Simulation summary

crystal & space group & theory & remark & formation energy from the elements [eV/atom] \\
\hline
In5AlSb6 & R3 & MACE-MPA-0 (machine-learned potential) & - & -0.1 \\
MnGa$_2$Al$_6$ & P$\bar{6}$2m, hexagonal & DFT-PBEsol & - & -0.1 \\
ZnIn$_3$AsTe$_4$ & P1, triclinic & hybrid DFT (HSE06) & - & -0.5 \\
ordered AuGaSe$_{1.5}$S$_{0.5}$ & Pm, monoclinic & rVV10 & - & -0.4 \\
Al4Pb & I4/m & DFT-PBEsol & - & 0.2 \\
ScHf2Cu3 & P4/mmm & hybrid DFT (HSE06) & - & -0.1 \\
Fe4AsP & Imma & DFT (r2SCAN) & not the ground state; doubtful & -0.1 \\
NbRuIr$_2$ & P4/mmm, tetragonal & hybrid DFT (HSE06) & - & -0.6 \\